Task: estimate the B3LYP-D4/C-PCM with no outer waters result for [Ge(C2O4)(OH)2(H2O)2]⁰(aq) (octahedral, singlet, ligand bound by 2 carboxyl O; ligand, in any protonation state: oxalate).
Answer: d_min(Ge–O_carboxyl) 1.911 Å, longest bonded Ge–O(carboxy) distance 1.919 Å, shortest distance from Ge to a coordinated hydroxide oxygen 1.803 Å, greatest germanium–oxygen distance to coordinated OH⁻ 1.809 Å, r_min(Ge–O_water) 2.040 Å and longest Ge–O(aqua) distance 2.101 Å